melt-quenched amorphous InGaZnO4 (quench rate 3 K/ps), Zn atom (bonded to 4 O; 2.32 Å from the defect) at interstitial H (charge -1; as a hydroxyl; nearest metals Zn at 2.3 Å, Zn at 2.6 Å, Zn at 2.6 Å, In at 2.7 Å and Zn at 2.9 Å) by HSE06 on r²SCAN geometries (remark: such values missed their lab check; a learned potential made the glass; metals trap two of the electrons, and in HSE06 such forms are almost never as stable as charge +1; includes a lasting rearrangement of the glass) => quadrupole coupling C_Q of ⁶⁷Zn 11.4 MHz